Crystal  Symmetry  Method  Result
spodiosite-type Ca$_2$PO$_4$Cl  -  DFT-r2SCAN  elastic stiffness C44 39.9 GPa; elastic stiffness C55 36.2 GPa; elastic stiffness C66 45.8 GPa
Zr3Pt3Zn2Al  Amm2  DFT-r2SCAN  elastic stiffness C11 183 GPa; elastic stiffness C12 138 GPa; elastic stiffness C13 143 GPa; elastic stiffness C22 248 GPa; elastic stiffness C23 116 GPa; elastic stiffness C33 244 GPa
Ga$_2$Ag$_2$SeS$_3$  #5  DFT-r2SCAN  elastic stiffness C11 88.9 GPa; elastic stiffness C12 55.3 GPa; elastic stiffness C13 49.3 GPa; elastic stiffness C22 81.5 GPa; elastic stiffness C23 56.5 GPa; elastic stiffness C33 92.9 GPa
CuAg$_4$ intermetallic  #139  DFT-r2SCAN  elastic stiffness C11 166 GPa; elastic stiffness C12 71.0 GPa; elastic stiffness C13 99.4 GPa; elastic stiffness C33 129 GPa; elastic stiffness C44 48.1 GPa; elastic stiffness C66 21.0 GPa
lanthanum antimonide La$_5$Sb$_3$  #193  r²SCAN+rVV10  elastic stiffness C11 107 GPa; elastic stiffness C12 46.0 GPa; elastic stiffness C13 28.6 GPa; elastic stiffness C33 93.0 GPa; elastic stiffness C44 28.9 GPa
Mg$_4$Cu intermetallic  #87  DFT-r2SCAN  elastic stiffness C11 68.5 GPa; elastic stiffness C12 29.4 GPa; elastic stiffness C13 38.4 GPa; elastic stiffness C33 84.1 GPa; elastic stiffness C44 46.4 GPa; elastic stiffness C66 22.7 GPa
zirconium tantalum silicide Zr$_5$TaSi$_4$  #83  DFT-r2SCAN  elastic stiffness C16 -1.0 GPa
C10H14B2CdCl4N2O4  P-1  r²SCAN+rVV10  elastic stiffness C11 26.3 GPa; elastic stiffness C12 14.9 GPa; elastic stiffness C13 13.0 GPa; elastic stiffness C22 39.3 GPa; elastic stiffness C23 30.0 GPa; elastic stiffness C33 49.8 GPa